Computed values

We ran HSE06 on Zn2In2GaGe (P-1) (P-1 order with 67% unlike pairs) (remark: doubtful: it includes the strain energy of another functional's geometry) and found that its energy relative to the P1 order is 6.182 meV/atom.

We ran r2SCAN on BrCl3GaNa (Cm) (ordered Cm structure with 50% unlike-atom pairs) (remark: doubtful: a label or description may not fit the structure that was computed) and found that its energy relative to the P1 order is 0.065 meV/atom.